DFT results

formula; symmetry; system; method; result
Cs4Mg3H10; Cmce; electrons; r2SCAN with spin–orbit coupling; "Seebeck coefficient at 900 K and a carrier concentration of 1e+18 cm⁻³ -653 μV K⁻¹; Seebeck coefficient at 900 K and a carrier concentration of 1e+19 cm⁻³ -455 μV K⁻¹; Seebeck coefficient at 900 K and a carrier concentration of 1e+20 cm⁻³ -263 μV K⁻¹; Seebeck coefficient at 900 K and a carrier concentration of 1e+21 cm⁻³ -103 μV K⁻¹"
Ba2N; R-3m; -; r2SCAN+rVV10; "avg. on-site spring constant k of Ba 66 N/m; avg. on-site spring constant k of N 49 N/m"
Cs2Te3; Cmc21; -; r2SCAN+rVV10 and r2SCAN; "ν of the strongest IR band 147 cm-1; band strength A of the most intense IR absorption 190 km/mol; sum of IR intensities 390 km/mol; highest polar longitudinal optical phonon frequency 167 cm-1"
hexagonal K2SiF6; P63mc; -; DFT (r2SCAN); "max. thickness-shear k² 0.1 %; largest effective transverse piezoelectric coefficient of a clamped film 0.08 C m⁻²; highest piezoelectric harvester figure of merit 0.11 GPa"
YSiF7; P21; calculated at 300 K; DFT (r2SCAN); "median free path of the heat carriers 8.0 nm; median group speed of heat-conducting phonon modes 3.0 km/s; median relaxation time τ of the heat carriers 2.8 ps"
YMoN3; Cmcm; at 300 K; DFT (r2SCAN); "median group velocity of heat-carrying phonons along the direction of highest thermal conductivity 2.9 km/s; median τph (heat carriers, highest-κ direction) 10 ps"
WDyO4Cl; C2/m; calculated at 300 K; DFT (r2SCAN); "ω at 50% κph accumulation 41 cm-1; ω at 90% κph accumulation 210 cm-1"
HfZrC2; R-3m; -; PBEsol with spin–orbit coupling; "free-carrier plasma frequency 3.2 eV; vF,rms 0.63 ×10⁶ m/s; ω_log 41 meV; ħω̄_2 52 meV; λ⟨(ħω)²⟩ 440 meV²; median phonon energy weighted by α²F(ω)/ω 58 meV"